{"formula": "La2AgAl7", "sg": "P-4m2", "case": "Zn substituting for Al (site 2 of 5), 1 in 28", "xc": "r²SCAN", "substitution energy [eV]": -0.26}
{"formula": "IrCo₃Ni₂", "sg": "P3m1, no. 156", "xc": "HSE06", "remark": "doubtful: the run may have ended in a false, metastable or unconverged electronic or spin state", "largest spin moment on one atom [μB]": 2.182}
{"formula": "Cu2ZnSiS2Te2", "sg": "Fmm2", "case": "I substituting for Te, 1 in 8", "xc": "LDA", "remark": "doubtful: it includes the strain energy of another functional's geometry", "substitution energy [eV]": 0.53}
{"formula": "MnReAu2Ga4", "sg": "C2/m", "xc": "HSE06", "remark": "doubtful: it includes the strain energy of another functional's geometry", "energy of formation [eV per atom]": -0.07}
{"formula": "SrAlSiH", "case": "(11-20) surface slab, about 8 Å thick, with Cl for the outermost H", "xc": "GGA-PBEsol", "height between the outermost atoms [Å]": 9.691, "distance from a replaced site to the nearest atom of the rest of the film [Å]": 2.253}
{"formula": "InGaTe₃", "sg": "Cc, no. 9", "case": "(0 1 0) surface plane, 6.4 Å film", "xc": "GGA-PBEsol", "ionization potential [eV]": 5.14}
{"formula": "CoNi₂Ga₆", "sg": "P-3m1, no. 164", "case": "(10-10) surface plane, 10.4 Å film", "xc": "r²SCAN", "density of states within about 0.2 eV of the Fermi level [states/eV per atom]": 0.521}
{"formula": "Sc₂Fe₃Si", "sg": "P6₃/mmc, no. 194", "xc": "PBEsol+DMFT", "largest lasting moment of a d shell in the paramagnet [μB]": 0.934, "largest instantaneous moment of a d shell [μB]": 1.954, "mass enhancement of the quasiparticles": 2.331}